Calculated properties

crystal; space group; method; ΔHf [eV/atom]; experiment
monoclinic cesium rubidium potassium chloride CsRb2K3Cl6; C2/m, monoclinic; r2SCAN+rVV10; -2.28; -
rhombohedral lanthanum rhodium selenide La2RhSe; R-3m, rhombohedral; r2SCAN+rVV10; -1.45; -
trigonal francium lithium manganese hydride Fr2LiMnH6; P-3m1, trigonal; DFT (r2SCAN); -0.27; -
Mg5Sb; Cmmm; DFT (r2SCAN); -0.11; -
orthorhombic lanthanum nickel germanide La2NiGe; Pnma, orthorhombic; DFT (r2SCAN); -0.69; -
Zr6PtAs2; P-62m; DFT (r2SCAN); -0.96; -
Ba2Zn3SnGe4; P-4m2; DFT (r2SCAN); -0.38; -
tetragonal lithium lead antimonide LiPbSb; P4/nmm, tetragonal; r2SCAN+rVV10; -0.36; -
Pd12AgBi3; P4/mmm; DFT (r2SCAN); -0.20; -
monoclinic rubidium mercury iron bromide Rb2HgFeBr6; C2/m, monoclinic; r2SCAN+U+rVV10; -1.21; -
orthorhombic nickel palladium germanide NiPdGe2; Pmc2_1, orthorhombic; DFT (r2SCAN); -0.33; -
RhPtGe2; Pmc21; DFT (r2SCAN); -0.56; -
orthorhombic copper aluminum chloride Cu2AlCl6; Ibam, orthorhombic; r2SCAN+rVV10; -1.19; -
SrCoO3; P63/mmc; r2SCAN+U; -1.93; -
orthorhombic lithium hydrogen sulfide; Pmc2_1, orthorhombic; DFT (r2SCAN); -0.87; LiSH (phase not stated): formation enthalpy = -60.1 kcal/mol (298 K)
orthorhombic barium strontium germanide BaSrGe; Pnma, orthorhombic; DFT (r2SCAN); -0.66; -